First-principles data

- monoclinic SrInClBr₂ (P2₁/m, no. 11): vdW-DF3-opt1 energy of formation -1.89 eV per atom
- cubic PdAu₇ (Fm3̄m, no. 225): MACE-MPA-0 (machine-learned potential) energy of formation -0.04 eV per atom
- rhombohedral In₃Ga₂N₄As (R3m, no. 160): DFT (r2SCAN) energy of formation -0.15 eV per atom
- tetragonal InGa₄P₅ (I4̄, no. 82): r2SCAN+rVV10 energy of formation -0.47 eV per atom
- Al2PSb (Cm): r2SCAN+D3(BJ) energy of formation -0.43 eV per atom
- tetragonal Mg₂TiCd (P4/mmm, no. 123): DFT-PBEsol (remark: not the ground state) energy of formation 0.04 eV per atom
- cubic SrMg₃O₄ (Pm3̄m, no. 221): DFT (r2SCAN) energy of formation -2.59 eV per atom
- tetragonal Ta₃Pt₄ (I4/mmm, no. 139): DFT-PBEsol energy of formation -0.67 eV per atom
- Pd3Al (I4/mcm): WC energy of formation -0.66 eV per atom
- trigonal Hf₂SnS₂Se₄ (P3m1, no. 156): HSE06+D3(BJ) energy of formation -1.25 eV per atom
- rhombohedral ZrHfN₂ (R3̄m, no. 166): hybrid DFT (HSE06) energy of formation -1.81 eV per atom
- Ge2SnTe2S2 (Cm): DFT (LDA) (remark: doubtful: it includes the strain energy of another functional's geometry) energy of formation -0.22 eV per atom
- Cu2PtAl3 (Cmmm): PET-OMat-S (machine-learned potential) energy of formation -0.45 eV per atom
- cubic CuGaC₄N₄ (P4̄3m, no. 215): DFT (LDA) energy of formation 0.36 eV per atom
- monoclinic Ag₂HgSnS₃Te (Cm, no. 8): vdW-DF3-opt2 (remark: doubtful: it includes the strain energy of another functional's geometry) energy of formation -0.22 eV per atom
- trigonal Pt₃Ge₂ (P3̄m1, no. 164): hybrid DFT (HSE06) energy of formation -0.45 eV per atom
- orthorhombic KNbS₃ (Amm2, no. 38): RPA@r2SCAN (remark: doubtful: it includes the strain energy of another functional's geometry) energy of formation -1.18 eV per atom
- MgSiO3 (Pm-3m): MACE-MPA-0 (machine-learned potential) energy of formation -2.52 eV per atom [expt.: MgSiO3 (α1): formation enthalpy -1548.9 kJ/mol (298 K)]
- tetragonal V₂Mn₃Al (P4/mmm, no. 123): AM05 (remark: doubtful: it includes the strain energy of another functional's geometry) energy of formation -0.10 eV per atom
- monoclinic AuNCO (P2₁/m, no. 11): rev-vdW-DF2 energy of formation -0.19 eV per atom
- tetragonal Ca₂LaInN (P4/mmm, no. 123): DFT-PBEsol energy of formation -0.81 eV per atom
- tetragonal Cd₃WN₄ (I4̄2m, no. 121): DFT-PBEsol energy of formation -0.01 eV per atom
- cubic Y₂RhPd (Fm3̄m, no. 225): PET-MAD-S 1.6 (machine-learned potential) energy of formation -0.92 eV per atom
- monoclinic Cu₂Sc₂STe₃ (C2, no. 5): hybrid DFT (HSE06) energy of formation -1.04 eV per atom